Computed values

| crystal | symmetry | system | theory | remark | result | measured |
|---|---|---|---|---|---|---|
| δ-WC | - | - | PBE | without LO-TO splitting | maximum zone-center phonon frequency (no LO-TO splitting) 610 1/cm | - |
| ordered NbMoS₂.₅Se₁.₅ | - | freestanding sheet | PBE | - | N(E) within ~0.2 eV of E_F 0.553 states/eV per atom | - |
| La2I3Br3 | P-6 | - | HSE06 | - | calculated band gap E_g 3.8 eV | - |
| w-BN | P6₃mc | -1.5% equibiaxial strain in (0001) | PBE | - | lowest zone-center optical phonon frequency (negative if imaginary) 474.9 1/cm | - |
| orthorhombic niobium molybdenum nitride NbMoN₂ | Pmm2 | -1.2% equibiaxial strain in (001) | PBEsol | - | maximum first-shell bond length around nitrogen 2.187 Å; strain perpendicular to the (001) plane 0.735 % | - |
| NaSbSeTe | - | freestanding sheet, uniaxial strain of +2.4% parallel to the shortest primitive vector, no Poisson relaxation | r²SCAN+D3(BJ) | - | electron affinity 4.5 eV | - |
| monoclinic GaIn₂As₂Sb | Cm | +1.6% biaxial strain in (100), no Poisson relaxation | r2SCAN | - | average nearest-neighbor distance 2.591 Å; distance from arsenic to the closest atom in its first coordination shell 2.477 Å; maximum first-shell bond length around arsenic 2.685 Å | - |
| monoclinic titanium bromide TiBr₄ | C2/c | -1.2% equibiaxial strain in (001) | PBE+D3(BJ) | - | electron effective mass 3.68 m₀ | - |
| hexagonal TiCs₂Ge₃O₉ | P6₃/m | -0.75% equibiaxial strain in (0001) | PBE | - | hole eff. mass (directional harmonic avg.) 3.863 m₀; ΔE vs. the undeformed cell 0.821 meV atom⁻¹; mean biaxial stress (tension positive) -0.849 GPa | - |
| Janus SnSSe | P3m1 | - | LDA | - | lowest zone-center optical phonon frequency (negative if imaginary) 147.7 1/cm | - |
| ST12 Ge | - | +2.4% strain applied along the [110] axis | Tersoff (force field) | without LO-TO splitting | maximum zone-center phonon frequency (no LO-TO splitting) 288 1/cm | unstrained Ge (diamond type, Fd-3m): highest zone-centre phonon 301 cm⁻¹ (Raman scattering) |
| monoclinic Cd₆S₂SeTe₃ | Cm | -1% equibiaxial strain in (001) | Stillinger-Weber (force field) | - | ΔE vs. the undeformed cell 1.634 meV atom⁻¹; mean biaxial stress (tension positive) -0.898 GPa | - |